Calculated properties

Formula	Space group	System	Method	net spin moment [Bohr magnetons per atom]
Ba4Cr2MoO12W	I4/mmm, no. 139	at the lattice parameters of Sr4MoWCr2O12	LDA	0.2